{"formula": "AgCuZnSiSe4", "sg": "#82", "xc": "HSE12", "remark": "without LO-TO splitting", "highest zone-center phonon frequency [cm-1]": 423}
{"formula": "Pd2Cl5F3", "sg": "#8", "case": "-1.2% biaxial strain in the (001) plane", "xc": "PBE0", "computed smallest direct gap [eV]": 2.062}
{"formula": "Ta2W5", "sg": "#166", "xc": "OFR2", "volume [Å³/atom]": 16.2}
{"formula": "NiCrF6", "sg": "#148", "xc": "DFT-PBEsol", "remark": "not the ground state", "density [g/cm³]": 4.062, "mean distance to the nearest neighbour [Å]": 1.852, "lattice constant c [Å]": 13.12, "mean distance from the Ni site to its 6 nearest neighbours [Å]": 1.952}
{"formula": "Mg2NbN3", "sg": "#63", "xc": "DFT-PBEsol", "formation energy [eV/atom]": -1.09}
{"formula": "K2SnH6", "sg": "#164", "xc": "DFT-PBEsol", "volume [Å³/atom]": 13.8}
{"formula": "Y3Zn2CdIn6", "sg": "C2/m", "xc": "r2SCAN+D3(BJ)-ATM", "density of states within about 0.4 eV of the Fermi level [states/eV per atom]": 0.326, "energy of mixing from YZnIn2 and YCdIn2 in the P4/mmm structure [meV/atom]": 3.498}
{"formula": "wurtzite-stannite MgCu2SiS4", "case": "-2.4% biaxial strain in the (010) plane", "xc": "DFT-PBEsol", "lowest optical phonon at the zone centre (negative if imaginary) [cm⁻¹]": 53.33, "mean electronic relative permittivity": 6.960, "long-wavelength refractive index (mean over directions)": 2.638}
{"formula": "CaAl2Si2O8", "sg": "P-3", "xc": "MS2", "remark": "doubtful: it includes the strain energy of another functional's geometry", "formation energy [eV/atom]": -3.16, "experiment": "CaAl2Si2O8 (anorthite, P-1): formation enthalpy -3.3713 eV/atom (298 K, from the elements, adjusted for consistency with phase equilibria)"}
{"formula": "CdZn2SeTe2", "sg": "#3", "case": "+2.4% uniaxial strain along [010]", "xc": "DFT-HSE06", "remark": "without LO-TO splitting", "highest zone-center phonon frequency [cm-1]": 197}
{"formula": "NbGeAs", "sg": "#107", "xc": "optB88-vdW", "lowest optical phonon at the zone centre (negative if imaginary) [cm⁻¹]": 139.8}
{"formula": "InB3N4", "sg": "#8", "case": "+0.5% biaxial strain in the (001) plane", "xc": "revTPSS", "computed band gap [eV]": 0.68}
{"formula": "MgPd2In3", "sg": "#191", "xc": "DFT-r2SCAN", "remark": "doubtful: two programs disagree under PBEsol", "lowest optical phonon at the zone centre (negative if imaginary) [cm⁻¹]": -59.68}
{"formula": "AlLaSn", "sg": "#129", "xc": "MACE-MPA-0 (machine-learned potential)", "shear modulus (Hill average) [GPa]": 10.17, "Young's modulus (Hill average) [GPa]": 28.71, "elastic constant C11 [GPa]": 52.70, "elastic constant C12 [GPa]": 46.44, "elastic constant C13 [GPa]": 55.97, "elastic constant C33 [GPa]": 116.3}
{"formula": "LaYO3", "sg": "P-6m2", "xc": "DD-PBE0+SOC", "computed band gap [eV]": 4.31}
{"formula": "GaB2NAs2", "sg": "#156", "case": "at 6 GPa", "xc": "DFT-PBEsol", "volume [Å³/atom]": 12.6}
{"formula": "Mg2CdZnO4", "sg": "Pmmm", "xc": "DFT (LDA)", "remark": "doubtful", "mean electronic relative permittivity": 4.556, "long-wavelength refractive index (mean over directions)": 2.135}
{"formula": "V3Cu", "sg": "Cmmm", "xc": "DFT-r2SCAN", "volume [Å³/atom]": 12.8}
{"formula": "HfZrN2O", "sg": "#107", "xc": "DFT-PBEsol", "computed smallest direct gap [eV]": 1.984}
{"formula": "MgZn2S3", "sg": "#119", "case": "at 3 GPa", "xc": "DFT-PBEsol", "remark": "without LO-TO splitting", "highest zone-center phonon frequency [cm-1]": 406}
{"formula": "RbLiHgTe", "sg": "#216", "xc": "DFT-PBEsol", "static dielectric constant": 42.7}
{"formula": "Ca8Cd3Ag", "sg": "#89", "xc": "DFT-HSE06", "volume [Å³/atom]": 34.1}
{"formula": "K2PdO3", "sg": "C2/m", "xc": "evGW0@r2SCAN", "computed band gap [eV]": 2.33}
{"formula": "Nb4C2SeSTe2", "sg": "Cm", "xc": "DFT (LDA)", "remark": "doubtful: it includes the strain energy of another functional's geometry", "formation energy [eV/atom]": -0.74}